Task: estimate the r2SCAN meta-GGA result for C2Hf3Si (space group No. 194).
Answer: average Bader volume per Hf atom 12.2 Å3, average Bader volume per Si atom 22.7 Å3 and average Bader volume per C atom 13.9 Å3

Task: estimate the r²SCAN+U+rVV10 result for Br6CrInTl2 (space group No. 14).
Answer: average Bader volume per Tl atom 31.5 Å3, average Bader volume per In atom 26.0 Å3, average Bader volume per Cr atom 10.5 Å3 and average Bader volume per Br atom 35.1 Å3

Q: What does r2SCAN meta-GGA give for La4Au2N (space group I4/mmm)?
A: The average Bader volume per La atom is 24.6 Å3, the average Bader volume per Au atom is 39.8 Å3 and the average Bader volume per N atom is 14.9 Å3.

Task: estimate the r2SCAN meta-GGA result for BiSb2Sc4Se (space group No. 10).
Answer: average Bader volume per Sc atom 12.3 Å3, average Bader volume per Bi atom 39.0 Å3, average Bader volume per Sb atom 38.2 Å3 and average Bader volume per Se atom 32.8 Å3

Task: estimate the r²SCAN+rVV10 result for C15H13N3O3 (space group No. 2).
Answer: average Bader volume per C atom 10.1 Å3, average Bader volume per H atom 6.3 Å3, average Bader volume per O atom 15.5 Å3 and average Bader volume per N atom 10.5 Å3

Task: estimate the r²SCAN+rVV10 result for CoPtTe4 (space group No. 12).
Answer: average Bader volume per Co atom 12.4 Å3, average Bader volume per Pt atom 20.8 Å3 and average Bader volume per Te atom 27.4 Å3

Task: estimate the r2SCAN meta-GGA result for SbSc6Se3Si2 (space group No. 12).
Answer: average Bader volume per Sc atom 11.6 Å3, average Bader volume per Si atom 30.8 Å3, average Bader volume per Sb atom 35.0 Å3 and average Bader volume per Se atom 30.5 Å3

Task: estimate the r2SCAN meta-GGA result for B2BaPt7Sr2 (space group No. 166).
Answer: average Bader volume per Ba atom 20.1 Å3, average Bader volume per Sr atom 17.4 Å3, average Bader volume per Pt atom 20.8 Å3 and average Bader volume per B atom 6.6 Å3

Q: What does r²SCAN+rVV10 give for C15H10BrClO3 (space group P-1)?
A: The average Bader volume per C atom is 9.8 Å3, the average Bader volume per H atom is 6.2 Å3, the average Bader volume per O atom is 16.1 Å3, the average Bader volume per Br atom is 35.8 Å3 and the average Bader volume per Cl atom is 32.8 Å3.

Q: What does r2SCAN meta-GGA give for CaV2Al20 (space group Fd-3m)?
A: The average Bader volume per Ca atom is 13.0 Å3, the average Bader volume per V atom is 15.0 Å3 and the average Bader volume per Al atom is 16.6 Å3.

Q: What does r2SCAN meta-GGA give for Pd4Al3 (space group R-3)?
A: The average Bader volume per Pd atom is 20.0 Å3 and the average Bader volume per Al atom is 6.7 Å3.

Task: estimate the r²SCAN+rVV10 result for AuGeBi (space group C2).
Answer: average Bader volume per Au atom 26.9 Å3, average Bader volume per Ge atom 20.4 Å3 and average Bader volume per Bi atom 29.8 Å3